Ru4BiYb3O14 in R-3m, #166
functional: r2SCAN
plasma frequency: 1.11 eV
rms Fermi velocity: 0.75 ×10⁵ m/s
resistivity times mean free path: 46.1 ×10⁻¹⁶ Ω m²
lowest plasma frequency: 0.99 eV
highest plasma frequency: 1.16 eV
resistivity times mean free path along best axis: 42.8 ×10⁻¹⁶ Ω m²

SnSc7S5 in Cmcm, #63
functional: r2SCAN
plasma frequency: 2.58 eV
rms Fermi velocity: 2.52 ×10⁵ m/s
resistivity times mean free path: 20.3 ×10⁻¹⁶ Ω m²
lowest plasma frequency: 2.06 eV
highest plasma frequency: 3.04 eV
resistivity times mean free path along best axis: 15.0 ×10⁻¹⁶ Ω m²

LaCu2Zn4 in I4/mmm
functional: r2SCAN
plasma frequency: 4.81 eV
rms Fermi velocity: 6.72 ×10⁵ m/s
resistivity times mean free path: 15.2 ×10⁻¹⁶ Ω m²
lowest plasma frequency: 4.47 eV
highest plasma frequency: 5.43 eV
resistivity times mean free path along best axis: 13.0 ×10⁻¹⁶ Ω m²

BiY6As2S3 in C2/m, #12
functional: r2SCAN
plasma frequency: 3.63 eV
rms Fermi velocity: 6.13 ×10⁵ m/s
resistivity times mean free path: 23.9 ×10⁻¹⁶ Ω m²
lowest plasma frequency: 3.05 eV
highest plasma frequency: 4.22 eV
resistivity times mean free path along best axis: 18.8 ×10⁻¹⁶ Ω m²

MnV4Si3 in I4/mcm, #140
functional: r2SCAN
plasma frequency: 1.40 eV
rms Fermi velocity: 1.31 ×10⁵ m/s
resistivity times mean free path: 35.8 ×10⁻¹⁶ Ω m²
lowest plasma frequency: 1.35 eV
highest plasma frequency: 1.43 eV
resistivity times mean free path along best axis: 33.8 ×10⁻¹⁶ Ω m²

Zn5Pt4Ni in P4/mmm, #123
functional: r2SCAN
plasma frequency: 6.77 eV
rms Fermi velocity: 10.1 ×10⁵ m/s
resistivity times mean free path: 11.6 ×10⁻¹⁶ Ω m²
lowest plasma frequency: 6.53 eV
highest plasma frequency: 7.21 eV
resistivity times mean free path along best axis: 10.7 ×10⁻¹⁶ Ω m²

Ba2NiBiN in P4/mmm
functional: r²SCAN+rVV10
plasma frequency: 3.97 eV
rms Fermi velocity: 6.92 ×10⁵ m/s
resistivity times mean free path: 23.2 ×10⁻¹⁶ Ω m²
lowest plasma frequency: 0.89 eV
highest plasma frequency: 6.77 eV
resistivity times mean free path along best axis: 8.11 ×10⁻¹⁶ Ω m²

RhMo3V4 in Pmmm, #47
functional: r2SCAN
plasma frequency: 4.85 eV
rms Fermi velocity: 4.55 ×10⁵ m/s
resistivity times mean free path: 10.6 ×10⁻¹⁶ Ω m²
lowest plasma frequency: 4.65 eV
highest plasma frequency: 5.07 eV
resistivity times mean free path along best axis: 10.0 ×10⁻¹⁶ Ω m²

Ti3Ir2Au in P4/mmm
functional: r2SCAN
plasma frequency: 4.41 eV
rms Fermi velocity: 3.98 ×10⁵ m/s
resistivity times mean free path: 11.2 ×10⁻¹⁶ Ω m²
lowest plasma frequency: 3.49 eV
highest plasma frequency: 4.80 eV
resistivity times mean free path along best axis: 9.51 ×10⁻¹⁶ Ω m²

SrAgZn2In in Imm2
functional: r2SCAN
plasma frequency: 5.83 eV
rms Fermi velocity: 7.83 ×10⁵ m/s
resistivity times mean free path: 12.1 ×10⁻¹⁶ Ω m²
lowest plasma frequency: 5.26 eV
highest plasma frequency: 6.10 eV
resistivity times mean free path along best axis: 10.5 ×10⁻¹⁶ Ω m²

ThBC in P4122, #91
functional: r2SCAN
plasma frequency: 3.37 eV
rms Fermi velocity: 4.55 ×10⁵ m/s
resistivity times mean free path: 21.9 ×10⁻¹⁶ Ω m²
lowest plasma frequency: 3.23 eV
highest plasma frequency: 3.43 eV
resistivity times mean free path along best axis: 20.0 ×10⁻¹⁶ Ω m²

InZnCo in Pmmm, #47
functional: r2SCAN
plasma frequency: 1.93 eV
rms Fermi velocity: 2.95 ×10⁵ m/s
resistivity times mean free path: 44.9 ×10⁻¹⁶ Ω m²
lowest plasma frequency: 1.68 eV
highest plasma frequency: 2.21 eV
resistivity times mean free path along best axis: 33.0 ×10⁻¹⁶ Ω m²